Calculated properties

gas-phase oxidative addition RhCp + H2 → RhH2Cp
functional: PW6B95-D3(BJ)//ωB97X-D3(BJ)
remark: the same calculation in ωB97M-V missed its lab check on transition metals' reaction enthalpies
enthalpy of reaction at 298 K: -101.7 kJ/mol